First-principles data

When lanthanum orthoantimonate (Cmmm) is calculated with DFT (PBEsol), the electron effective mass is 0.37 m_e. We ran r2SCAN+D3(BJ) on LaHI2 (R3m) and found that its electron effective mass is 1.39 m_e. When Be2Zn2Te3Se (Pm) is calculated with r2SCAN meta-GGA, the electron effective mass is 0.36 m_e. We ran HSE06 hybrid DFT on Mg2Si2P3Bi (C2) and found that its electron effective mass is 0.29 m_e. We ran DFT (PBEsol) on SrNb2O6 (Pbam) (remark: doubtful: two programs disagree under PBEsol) and found that its electron effective mass is 0.70 m_e. When LiGaC (F-43m) is calculated with WC, the electron effective mass is 0.29 m_e. We ran DFT (PBEsol) on Li4HCl2Br (P2/m) and found that its electron effective mass is 0.45 m_e. We ran r2SCAN+D3(BJ) on CdPSeS2 (C2/m) and found that its electron effective mass is 0.26 m_e. When InGaAl2O6 (R-3) is calculated with TASK, the electron effective mass is 0.39 m_e. When YLuH4S4Cl2 (Pm) is calculated with AM05, the electron effective mass is 0.71 m_e. We ran DFT-LDA on Si2STe3 (Cm) (remark: doubtful: the gap is so narrow that the bands may be inverted) and found that its electron effective mass is 0.39 m_e. When W4Se3STe4 (Pm) is calculated with optB88-vdW, the electron effective mass is 0.69 m_e.